Simulation summary

Within DFT (r2SCAN), tetragonal HfTi₂Pt₄Sb₄ in I-42m is found to have a band center of the strongest IR absorption of 200 cm-1, an absolute infrared intensity of the most intense band of 555 km/mol, a total infrared intensity of 1754 km/mol and a highest polar longitudinal optical phonon frequency of 264 cm-1. triclinic MgVSiO₅ in P1 was studied in r2SCAN+U and HSE06, where its band center of the strongest IR absorption equals 700 cm-1, its absolute infrared intensity of the most intense band equals 1492 km/mol, its total infrared intensity equals 8567 km/mol and its highest polar longitudinal optical phonon frequency equals 1049 cm-1. Within DFT (r2SCAN), tetragonal Ag₄SeS in P4mm is found to have a band center of the strongest IR absorption of 274 cm-1, an absolute infrared intensity of the most intense band of 242 km/mol, a total infrared intensity of 401 km/mol and a highest polar longitudinal optical phonon frequency of 286 cm-1. Within DFT (r2SCAN), rhombohedral Cu₃VTe₃S in R3m is found to have a band center of the strongest IR absorption of 420 cm-1, an absolute infrared intensity of the most intense band of 150 km/mol, a total infrared intensity of 280 km/mol and a highest polar longitudinal optical phonon frequency of 425 cm-1. Within r2SCAN+U and HSE06, fresnoite-type Ba₂VSi₂O₈ is found to have a band center of the strongest IR absorption of 908 cm-1, an absolute infrared intensity of the most intense band of 2458 km/mol, a total infrared intensity of 9228 km/mol and a highest polar longitudinal optical phonon frequency of 1095 cm-1. Within DFT (r2SCAN), paracostibite (cobalt antimony sulfide) is found to have a band center of the strongest IR absorption of 214 cm-1, an absolute infrared intensity of the most intense band of 165 km/mol, a total infrared intensity of 845 km/mol and a highest polar longitudinal optical phonon frequency of 356 cm-1. Within r2SCAN+rVV10 and r2SCAN, orthorhombic Ag₂GeSe₂S in Cmc2₁ is found to have a band center of the strongest IR absorption of 285 cm-1, an absolute infrared intensity of the most intense band of 284 km/mol, a total infrared intensity of 1257 km/mol and a highest polar longitudinal optical phonon frequency of 358 cm-1. Within r2SCAN+rVV10 and r2SCAN, orthorhombic Ba₃PtSe₂ in Immm is found to have a band center of the strongest IR absorption of 116 cm-1, an absolute infrared intensity of the most intense band of 271 km/mol, a total infrared intensity of 1025 km/mol and a highest polar longitudinal optical phonon frequency of 166 cm-1. Within r2SCAN+U and HSE06, monoclinic CuNiV₄O₁₂ in C2 is found to have a band center of the strongest IR absorption of 667 cm-1, an absolute infrared intensity of the most intense band of 8965 km/mol, a total infrared intensity of 20996 km/mol and a highest polar longitudinal optical phonon frequency of 1041 cm-1. Within DFT (r2SCAN), orthorhombic Li₃SbS₃ (lithium thioantimonite) in Pna2₁ is found to have a band center of the strongest IR absorption of 293 cm-1, an absolute infrared intensity of the most intense band of 485 km/mol, a total infrared intensity of 2978 km/mol and a highest polar longitudinal optical phonon frequency of 446 cm-1. Within r2SCAN+rVV10 and r2SCAN, orthorhombic CsSm₂CuSe₄ in Cmcm is found to have a band center of the strongest IR absorption of 163 cm-1, an absolute infrared intensity of the most intense band of 471 km/mol, a total infrared intensity of 1777 km/mol and a highest polar longitudinal optical phonon frequency of 214 cm-1. Within DFT (r2SCAN), monoclinic Ba₂Cu₃VS₆ in C2/c is found to have a band center of the strongest IR absorption of 487 cm-1, an absolute infrared intensity of the most intense band of 474 km/mol, a total infrared intensity of 2764 km/mol and a highest polar longitudinal optical phonon frequency of 499 cm-1. Ba2ScAlSe5 in Cmc21 was studied in r2SCAN+rVV10 and r2SCAN, where its band center of the strongest IR absorption equals 172 cm-1, its absolute infrared intensity of the most intense band equals 704 km/mol, its total infrared intensity equals 2751 km/mol and its highest polar longitudinal optical phonon frequency equals 417 cm-1. Within DFT (r2SCAN), monoclinic Ba₃MoO₆ in C2/m is found to have a band center of the strongest IR absorption of 480 cm-1, an absolute infrared intensity of the most intense band of 1939 km/mol, a total infrared intensity of 12706 km/mol and a highest polar longitudinal optical phonon frequency of 675 cm-1. Within r2SCAN+U and HSE06, melilite-type Sr₂MnGe₂O₇ is found to have a band center of the strongest IR absorption of 309 cm-1, an absolute infrared intensity of the most intense band of 1296 km/mol, a total infrared intensity of 5889 km/mol and a highest polar longitudinal optical phonon frequency of 867 cm-1. CaSiTeO6 in P312 was studied in DFT (r2SCAN), where its band center of the strongest IR absorption equals 577 cm-1, its absolute infrared intensity of the most intense band equals 2941 km/mol, its total infrared intensity equals 6267 km/mol and its highest polar longitudinal optical phonon frequency equals 827 cm-1. Within r2SCAN+rVV10 and r2SCAN, anti-K2NiF4-type Sr₄Sb₂O is found to have a band center of the strongest IR absorption of 308 cm-1, an absolute infrared intensity of the most intense band of 1412 km/mol, a total infrared intensity of 2963 km/mol and a highest polar longitudinal optical phonon frequency of 348 cm-1. Within r2SCAN+rVV10 and r2SCAN, Ag4TiSe4 in I-42m is found to have a band center of the strongest IR absorption of 304 cm-1, an absolute infrared intensity of the most intense band of 455 km/mol, a total infrared intensity of 840 km/mol and a highest polar longitudinal optical phonon frequency of 315 cm-1. Within DFT (r2SCAN), RuGa3 in P42/mnm is found to have a band center of the strongest IR absorption of 315 cm-1, an absolute infrared intensity of the most intense band of 709 km/mol, a total infrared intensity of 2499 km/mol and a highest polar longitudinal optical phonon frequency of 345 cm-1. monoclinic K₂PdF₄ (potassium tetrafluoropalladate(II)) in C2/m was studied in DFT (r2SCAN), where its band center of the strongest IR absorption equals 500 cm-1, its absolute infrared intensity of the most intense band equals 337 km/mol, its total infrared intensity equals 1031 km/mol and its highest polar longitudinal optical phonon frequency equals 565 cm-1. Within r2SCAN+rVV10 and r2SCAN, rhombohedral CsDyS₂ in R-3m is found to have a band center of the strongest IR absorption of 173 cm-1, an absolute infrared intensity of the most intense band of 1111 km/mol, a total infrared intensity of 1441 km/mol and a highest polar longitudinal optical phonon frequency of 293 cm-1. Cs3AuGe4 in Pmmn was studied in DFT (r2SCAN), where its band center of the strongest IR absorption equals 80 cm-1, its absolute infrared intensity of the most intense band equals 65.4 km/mol, its total infrared intensity equals 258 km/mol and its highest polar longitudinal optical phonon frequency equals 265 cm-1. monoclinic Cu(IO₃)₂ (copper(II) iodate) in P2₁/m was studied in r2SCAN+rVV10 and HSE06, where its band center of the strongest IR absorption equals 658 cm-1, its absolute infrared intensity of the most intense band equals 1992 km/mol, its total infrared intensity equals 6352 km/mol and its highest polar longitudinal optical phonon frequency equals 847 cm-1. Within r2SCAN and HSE06, monoclinic Cu₂SnF₈ in C2/m is found to have a band center of the strongest IR absorption of 550 cm-1, an absolute infrared intensity of the most intense band of 630 km/mol, a total infrared intensity of 2452 km/mol and a highest polar longitudinal optical phonon frequency of 655 cm-1.